Computed values

PBEsol run on B2 MgTl (Pm-3m) finished: density of states within about 0.2 eV of the Fermi level = 0.384 states/eV per atom, mean Fermi velocity = 13.17 10⁵ m/s, shear modulus (Hill average) = 5.25 GPa, Young's modulus (Hill average) = 15.09 GPa, elastic constant C11 = 42.37 GPa, elastic constant C12 = 38.20 GPa